According to r2SCAN+rVV10, Ba2Sc2Si2O in I4/mmm has a states at the Fermi level per eV per atom of its element (Ba 5d) of 0.017, a states at the Fermi level per eV per atom of its element (Sc 3d) of 0.008, a states at the Fermi level per eV per atom of its element (Si 3p) of 0.021 and a states at the Fermi level per eV per atom of its element (O 2p) of 0.002.
At the DFT-r2SCAN level, Ir3Ni7Si4 in C2/m shows a states at the Fermi level per eV per atom of its element (Ni 3d) of 0.63, a states at the Fermi level per eV per atom of its element (Ir 5d) of 0.75 and a states at the Fermi level per eV per atom of its element (Si 3p) of 0.19.
According to DFT-r2SCAN, AgAl3Sc4 in P4/mmm has a states at the Fermi level per eV per atom of its element (Sc 3d) of 1.01, a states at the Fermi level per eV per atom of its element (Ag 4d) of 0.18 and a states at the Fermi level per eV per atom of its element (Al 3p) of 0.23.
According to DFT-r2SCAN, La4InSnO in Cmcm has a states at the Fermi level per eV per atom of its element (O 2p) of 0.044.
At the DFT-r2SCAN level, NbFeGa in Imma shows a states at the Fermi level per eV per atom of its element (Nb 4d) of 0.71, a states at the Fermi level per eV per atom of its element (Fe 3d) of 0.71, a states at the Fermi level per eV per atom of its element (Ga 4s) of 0.011 and a states at the Fermi level per eV per atom of its element (Ga 4p) of 0.10.
According to DFT-r2SCAN, Au2InAl in R-3m has a states at the Fermi level per eV per atom of its element (Au 5d) of 0.071, a states at the Fermi level per eV per atom of its element (In 5s) of 0.13, a states at the Fermi level per eV per atom of its element (In 5p) of 0.41 and a states at the Fermi level per eV per atom of its element (Al 3p) of 0.29.
At the DFT-r2SCAN level, Mo2Ta3V in P4/mmm shows a states at the Fermi level per eV per atom of its element (Ta 5d) of 0.62, a states at the Fermi level per eV per atom of its element (V 3d) of 1.12 and a states at the Fermi level per eV per atom of its element (Mo 4d) of 0.63.
According to DFT-r2SCAN, Ca2Ir3Zr in P63/mmc has a states at the Fermi level per eV per atom of its element (Ca 3d) of 0.34, a states at the Fermi level per eV per atom of its element (Zr 4d) of 0.94 and a states at the Fermi level per eV per atom of its element (Ir 5d) of 0.74.
According to DFT-r2SCAN, palladium disulfide (PdS2) in Pnnm has a states at the Fermi level per eV per atom of its element (Pd 4d) of 0.60 and a states at the Fermi level per eV per atom of its element (S 3p) of 0.36.
At the DFT-r2SCAN level, Ag4Ga2Y in Cmmm shows a states at the Fermi level per eV per atom of its element (Y 4d) of 0.97, a states at the Fermi level per eV per atom of its element (Ag 4d) of 0.069, a states at the Fermi level per eV per atom of its element (Ga 4s) of 0.063 and a states at the Fermi level per eV per atom of its element (Ga 4p) of 0.61.
According to DFT-r2SCAN, GaZr4N2S in P-6m2 has a states at the Fermi level per eV per atom of its element (Ga 4s) of 0.016, a states at the Fermi level per eV per atom of its element (Ga 4p) of 0.22, a states at the Fermi level per eV per atom of its element (Zr 4d) of 0.56, a states at the Fermi level per eV per atom of its element (N 2p) of 0.061 and a states at the Fermi level per eV per atom of its element (S 3p) of 0.049.
At the DFT-r2SCAN level, AsPd2Sr in Pnma shows a states at the Fermi level per eV per atom of its element (Sr 4d) of 0.24, a states at the Fermi level per eV per atom of its element (Pd 4d) of 0.36, a states at the Fermi level per eV per atom of its element (As 4s) of 0.037 and a states at the Fermi level per eV per atom of its element (As 4p) of 0.62.